Simulation summary

## elpasolite CLLC
DFT (PBE) results
density: 3.255 g/cc
average nearest-neighbour interatomic distance: 2.893 Å
length of lattice vector a: 10.84 Å
Li-site bond length averaged over the 6 nearest neighbours: 2.641 Å
measured: a = 10.724 Å (elpasolite (cubic K2NaAlF6 type), powder X-ray diffraction); Cs2LiLaCl6 (elpasolite, Fm-3m): density 3.3 g/cm³ (single crystal, Ce-doped)